DFT results

When TaTiNb4Ge4 in P4/m, #83 is calculated with rVV10 (remark: doubtful: it includes the strain energy of another functional's geometry), the E_mix (ref. TiNb2Ge2 and TaNb2Ge2, both P4/mbm) is -3.624 meV/atom.